DFT results

Nb10AgAu [C2/m] by LDA -> density of electronic states g(E) within roughly 0.4 eV on either side of the Fermi level 0.967 states/eV per atom
ordered Ba0.5Sr0.5PtNi [Imm2] by vdW-DF2 -> density of electronic states g(E) within roughly 0.4 eV on either side of the Fermi level 0.767 states/eV per atom, SrPtNi–BaPtNi mixing energy (Imma endmembers as reference) 15.51 meV per atom